Calculated properties

r²SCAN gives S substituting for F in K4H3F in Pm-3m (1 in 4) a lattice parameter a of 5.647 Å, a ⟨dNN⟩ (dopant site, 6-fold coordination) of 3.039 Å and a relative change in mean atomic volume of 6.323 %. r²SCAN gives vanadium substituting for Si in tetragonal ZrNi2Si2 in No. 139 (1 out of 10) a lattice parameter a of 3.743 Å, a lattice parameter c of 9.778 Å, a ⟨dNN⟩ (dopant site, 5-fold coordination) of 2.289 Å and a relative change in mean atomic volume of 1.030 %. r²SCAN predicts that Se substituting for P in monoclinic SrPd3P in No. 6 (1 out of 6) has a lattice parameter a of 4.477 Å, a unit cell dimension b of 4.425 Å, a lattice parameter c of 4.855 Å, a ⟨dNN⟩ (dopant site, 6-fold coordination) of 2.504 Å and a relative change in mean atomic volume of 1.754 %. r²SCAN predicts that Cu substituting for Al in monoclinic Ni5Al2Ge in No. 12 (1 out of 8) has a lattice parameter a of 5.184 Å, a unit cell dimension b of 5.183 Å, a lattice parameter c of 7.243 Å, a ⟨dNN⟩ (dopant site, 12-fold coordination) of 2.516 Å and a relative change in mean atomic volume of -0.614 %. HSE gives Sb substituting for Se in triclinic HgAl2SeTe3 in No. 1 (1 out of 5) a lattice parameter a of 6.143 Å, a unit cell dimension b of 6.172 Å, a lattice parameter c of 7.244 Å, a ⟨dNN⟩ (dopant site, 3-fold coordination) of 2.678 Å and a relative change in mean atomic volume of 1.215 %. r²SCAN predicts that Cr substituting for Si in ε-FeSi-type NiSi (1 out of 16) has a lattice parameter a of 4.473 Å, a ⟨dNN⟩ (dopant site, 7-fold coordination) of 2.556 Å and a relative change in mean atomic volume of 0.533 %. r²SCAN predicts that Si substituting for Ga in tetragonal Mg4Au3Ga in No. 123 (1 out of 4) has a lattice parameter a of 3.275 Å, a lattice parameter c of 13.21 Å, a ⟨dNN⟩ (dopant site, 14-fold coordination) of 3.060 Å and a relative change in mean atomic volume of -0.599 %. r²SCAN gives Hf substituting for Sr (14-fold site) in Sr3Pd in Cmcm (1 in 18) a lattice parameter a of 4.221 Å, a unit cell dimension b of 14.07 Å, a lattice parameter c of 10.38 Å, a ⟨dNN⟩ (dopant site, 2-fold coordination) of 2.548 Å and a relative change in mean atomic volume of -2.722 %. r²SCAN gives Si substituting for Ni in D011 NiAl3 (1 out of 8) a lattice parameter a of 6.510 Å, a unit cell dimension b of 7.411 Å, a lattice parameter c of 4.845 Å, a ⟨dNN⟩ (dopant site, 9-fold coordination) of 2.605 Å and a relative change in mean atomic volume of 2.031 %. r²SCAN gives Cd substituting for Mg in Sr4Mg3 in Cmmm (1 in 12) a lattice parameter a of 6.682 Å, a unit cell dimension b of 11.66 Å, a lattice parameter c of 7.122 Å, a ⟨dNN⟩ (dopant site, 12-fold coordination) of 3.696 Å and a relative change in mean atomic volume of -0.841 %. r²SCAN gives Ti substituting for Ta in rhombohedral TaNbCo3Cu in No. 160 (1 out of 4) a lattice parameter a of 4.786 Å, a lattice parameter c of 11.42 Å, a ⟨dNN⟩ (dopant site, 16-fold coordination) of 2.809 Å and a relative change in mean atomic volume of -0.395 %. r²SCAN gives Ga substituting for In in monoclinic Pd2InO4 in No. 15 (1 out of 4) a lattice parameter a of 7.909 Å, a unit cell dimension b of 10.09 Å, a lattice parameter c of 5.578 Å, a ⟨dNN⟩ (dopant site, 8-fold coordination) of 2.261 Å and a relative change in mean atomic volume of -1.302 %. r²SCAN gives rhombohedral Ru3Rh3Co in No. 160 a lattice parameter a of 2.668 Å, a lattice parameter c of 45.46 Å, a mass density of 11.92 g/cm^3, an average distance from each atom to its closest neighbor of 2.624 Å and a smallest interatomic separation of 2.565 Å. GGA-PBEsol predicts that Ru substituting for Ir (site 2 of 2) in orthorhombic V3MnIr4 in No. 65 (1 out of 16) has a lattice parameter a of 7.179 Å, a unit cell dimension b of 7.682 Å, a lattice parameter c of 3.842 Å, a ⟨dNN⟩ (dopant site, 12-fold coordination) of 2.660 Å and a relative change in mean atomic volume of -0.114 %. GGA-PBEsol gives Nb2Cr3Co in R-3m a lattice parameter a of 4.722 Å and a lattice parameter c of 12.25 Å. GGA-PBEsol predicts that Fe11Ni2Co2Pt in Pmmm (far pair) has a lattice parameter a of 5.633 Å, a unit cell dimension b of 5.759 Å, a lattice parameter c of 5.644 Å and a d_min(Ni–Ni) of 4.918 Å.